Computed values

At the PBEsol level, K2BiSbTe4 in #12 shows an atomic volume of 35 Å³/atom.
According to PBEsol, ZrNb3C2N2 in #164 (ordering with P-3m1 symmetry, 12% of pairs unlike) has an atomic volume of 11 Å³/atom.
At the r²SCAN level, HfZrTi2O8 in #89 (ε_[110] = -1.5%, uniaxial) shows a computed smallest valence-to-conduction band gap at the same k-point of 3.383 eV.
According to PBEsol, RuAg in #65 (under 9 GPa pressure) has an atomic volume of 14 Å³/atom.
According to r²SCAN, Mg2MnGaO5 in #46 has a magnetic moment per atom of 0.0 Bohr magnetons per atom.
At the PBEsol level, Ni8Ge3Si5 in Pm (-2.25% biaxial strain in the (001) plane) shows an atomic volume of 12 Å³/atom.
According to PBE, SnGe2N4 in #160 ((0001) plane strained biaxially by +0.8%) has an atomic volume of 12 Å³/atom.
According to r²SCAN, Hf2WMo3N6 in P3m1 (+0.8% uniaxial strain along [0001]) has an atomic volume of 11 Å³/atom.
According to HSE06, a nanosheet of ScGe2SbS5 has a computed smallest valence-to-conduction band gap at the same k-point of 1.181 eV.
According to MACE-MPA-0+D3(BJ) (machine-learned potential), BaO6BrCl in #9 (remark: without LO-TO splitting) has a maximum zone-center phonon frequency (no LO-TO splitting) of 914 cm-1.
At the PBEsol level, SnWO5 in Pmn21 shows an electron band mass of 0.64 m₀.
At the PET-OMat-S (machine-learned potential) level, MgNiCr4O8 in F-43m shows a Hill-averaged shear modulus GH of 67.95 GPa, a VRH-averaged elastic modulus E of 179.8 GPa, an elastic modulus C11 of 229.3 GPa, an elastic modulus C12 of 139.2 GPa, an elastic modulus C44 of 89.51 GPa and a Poisson's ratio (Voigt–Reuss–Hill average) of 0.323.
According to PBEsol, SnSi4C5 in R3m (+1.2% biaxial strain in the (11-20) plane) has an a-axis length of 3.199 angstrom, a c of 39.68 angstrom, a volumetric mass density of 4.159 g cm⁻³, an average nearest-neighbour interatomic distance of 1.917 angstrom, a distance from silicon to the closest atom in its first coordination shell of 1.866 angstrom and a maximum first-shell bond length around silicon of 1.954 angstrom.
According to PBEsol, half-Heusler TiNiSb has a bulk modulus of 143 GPa.
At the vdW-DF-C09 level, Cu3Se2 in #35 ((001) plane strained biaxially by -2.4%) shows a DOS near EF (about ±0.2 eV) of 0.781 states/eV per atom and a direction-averaged in-plane stress σip (positive for tension) of -1.359 GPa.
According to PBEsol, hexagonal Pd2Ge ((0001) plane strained biaxially by +3%) has an atomic volume of 15 Å³/atom.